Simulation summary

2H-MoS2, C–F complex (C_S–F_S), 2H polytype, at the measured lattice, charge -1, atom: Mo with 1 C at 1.99 Å, 1 F at 2.23 Å and 4 S at 2.39 to 2.40 Å, 2.0 Å from the defect; r²SCAN ΔSCF (remark: such values missed their lab check, which had only other elements); Mo 3d XPS chemical shift relative to the defect-free host -0.36 eV; initial-state Mo 3d binding-energy shift with respect to the pristine crystal -0.37 eV; screening contribution to the Mo 3d binding-energy shift with respect to the pristine crystal 0.01 eV